Computed values

trigonal VZrS₂Se₂ in P3̄m1, 1 GPa by revTPSS (remark: doubtful: the average over energy may be far from the value at the Fermi level itself, and can even change the other way) → average DOS within approximately ±0.2 eV of the Fermi level 0.334 states/eV per atom, spin polarization near the Fermi level 61.40 %
monoclinic Pb₃HgSSe₃ in Cm by MACE-MPA-0 (machine-learned potential) → K_0 22 GPa